Calculated properties

[r2SCAN+rVV10] (010) Rh4NiZn surface in C2/m, slab thickness = 11.8 Å: electronic DOS in a window of about ±0.2 eV centered on the Fermi energy = 1.518 states/eV per atom
[TM] V6CrGa in Pm-3: electronic DOS in a window of about ±0.4 eV centered on the Fermi energy = 1.080 states/eV per atom
[SOGGA11] La2Au in Pnma, Ag(Au) center, 1 out of 8: electronic DOS in a window of about ±0.4 eV centered on the Fermi energy = 1.003 states/eV per atom
[DFT (PBEsol)] (111) Hf2Rh6C surface in Fm-3m, slab thickness = 13.7 Å: calculated band gap = 0.00 eV